[r2SCAN meta-GGA] TiNb3C4 in Cmmm, #65: compression modulus = 300 GPa
[r2SCAN meta-GGA] PbO2 in Pbca, #61: compression modulus = 137 GPa; vs measured: PbO2 (P42/mnm): bulk modulus = 170 GPa